According to HSE06@PBE, monoclinic LuAP (C2/m, monoclinic) has a computed band gap of 6.24 eV.
According to LDA, a freestanding sheet of hafnium nitride bromide has a computed band gap of 1.90 eV.
At the HSE level, rhombohedral SnPbSTe (R3m, rhombohedral) shows a computed band gap of 0.38 eV.
At the GGA-PBEsol level, a sheet of GeS shows a computed band gap of 1.21 eV.
At the r²SCAN level, monoclinic Sc3InGa2N6 (C2/c, monoclinic) shows a computed band gap of 2.01 eV.
At the HSE06@PBE level, a freestanding sheet of MgPbO2 (biaxial strain ε_∥ = +1%) shows a computed band gap of 3.03 eV.
At the r²SCAN+D4 level, monoclinic CaBAs (C2/m, monoclinic) shows a computed band gap of 0.00 eV.
At the GLLB-SC level, hexagonal ordered Si0.5Ge0.5 (P-6m2, hexagonal) (-1% biaxial strain parallel to (10-10)) shows a computed band gap of 0.51 eV. When Si0.5Ge0.5 (alloy, amorphous) is measured, the optical gap is 1.45 eV (film, hydrogenated a-Si,Ge:H, about 50 at.% Ge, glow discharge, Tauc plot).
According to GGA-PBEsol, monoclinic Na2Be2O3 (P21/c, monoclinic) ([001]–[010] shear strain: +3.38%) has a computed band gap of 4.33 eV.
According to GGA-PBEsol, TiPdSi2 (Pmmm) has a computed band gap of 0.00 eV.
According to GW (G0W0 from PBE), trigonal ordered CuIn0.5Ga0.5O2 (P-3m1, trigonal) has a computed band gap of 1.63 eV.
According to LDA, orthorhombic TiNiGeSi (Pmn21, orthorhombic) ([001]–[100] shear strain: +2.25%) has a computed band gap of 0.00 eV.